First-principles data

1. PtAgIr3 in R3m, on the lattice of PtAgCu3: PBE N(E) within ~0.2 eV of E_F 0.985 states/eV per atom
2. Nb3W2Mo2 in Fmm2: LDA N(E) within ~0.2 eV of E_F 0.666 states/eV per atom
3. Ni3PtSi4 in Pm, -1.2% uniaxial strain along [001]: r2SCAN N(E) within ~0.2 eV of E_F 0.257 states/eV per atom, total energy per atom referenced to zero strain 0.979 meV per atom, uniaxial stress (+ tensile, − compressive) -2.103 GPa
4. MoReS4 in P-6m2, at 1 GPa: PBE+D3(BJ) N(E) within ~0.2 eV of E_F 0.548 states/eV per atom
5. GeSnC in P3m1: PBEsol N(E) within ~0.2 eV of E_F 0.378 states/eV per atom
6. TiNbN2 in P4/mmm: rSCAN N(E) within ~0.2 eV of E_F 0.454 states/eV per atom, ⟨v_F⟩ 7.797 10⁵ m/s
7. AuNi3 in R-3m, on the lattice of AuCu3: WC N(E) within ~0.2 eV of E_F 1.530 states/eV per atom, ⟨v_F⟩ 2.272 10⁵ m/s, spin polarisation near the Fermi level -75.18 %, max. atomic spin moment m_s 0.714 μB
8. PdPtSi2 in P21/m, on the lattice of PdNiSi2: PBE N(E) within ~0.2 eV of E_F 0.265 states/eV per atom
9. HfTi2N3 in P-3m1, -1.5% uniaxial strain along [0001]: PBEsol N(E) within ~0.2 eV of E_F 0.345 states/eV per atom, total energy per atom referenced to zero strain 2.730 meV per atom, uniaxial stress (+ tensile, − compressive) -5.782 GPa
10. lithium aluminum ditelluride in Amm2: LDA (remark: doubtful) N(E) within ~0.2 eV of E_F 0.308 states/eV per atom
11. CoNiPAs in Pmm2, at 4 GPa: LDA N(E) within ~0.2 eV of E_F 0.591 states/eV per atom
12. B2 YAu in Pm-3m: WC N(E) within ~0.2 eV of E_F 0.606 states/eV per atom, ⟨v_F⟩ 6.040 10⁵ m/s
13. TiTa2W3 in P2/m: LAK N(E) within ~0.2 eV of E_F 0.822 states/eV per atom
14. PbBi in C2/m, -0.8% biaxial strain in the (001) plane: PBE N(E) within ~0.2 eV of E_F 0.564 states/eV per atom, total energy per atom referenced to zero strain 0.098 meV per atom, mean in-plane normal stress in the tension-positive convention -0.040 GPa
15. zirconium monosilicide in Cmmm: rSCAN N(E) within ~0.2 eV of E_F 0.413 states/eV per atom
16. lanthanum hexaboride in Pm-3m, at 2 GPa: WC N(E) within ~0.2 eV of E_F 0.128 states/eV per atom
17. Mo2RuCu in P4mm, on the lattice of Ti2RuCu: LAK N(E) within ~0.2 eV of E_F 0.897 states/eV per atom, ⟨v_F⟩ 2.785 10⁵ m/s
18. gamma-MoC in P-6m2, +1.5% shear strain between [1-100] and [11-20]: PW91 N(E) within ~0.2 eV of E_F 0.213 states/eV per atom, ⟨v_F⟩ 5.565 10⁵ m/s
19. Au2PbPSb in Amm2: LDA N(E) within ~0.2 eV of E_F 0.392 states/eV per atom
20. Ti3Co3Ge2Si in P-6, at 8 GPa: PBEsol N(E) within ~0.2 eV of E_F 0.732 states/eV per atom
21. NaYBi6 in P4/mmm, -3% biaxial strain in the (001) plane, other dimensions held: revPBE (remark: doubtful: it relaxed to a cell whose proportions differ from the given one's by over 8%) N(E) within ~0.2 eV of E_F 0.472 states/eV per atom, total energy per atom referenced to zero strain 17.59 meV per atom, mean in-plane normal stress in the tension-positive convention -3.123 GPa
22. CuAgO in F-43m: rSCAN (remark: doubtful) N(E) within ~0.2 eV of E_F 0.625 states/eV per atom
23. MoVS2Se2 in P3m1: PBE+D3(BJ) N(E) within ~0.2 eV of E_F 0.277 states/eV per atom, spin polarisation near the Fermi level -46.72 %, max. atomic spin moment m_s 0.711 μB
24. ReSTe in P-3m1: vdW-DF N(E) within ~0.2 eV of E_F 0.934 states/eV per atom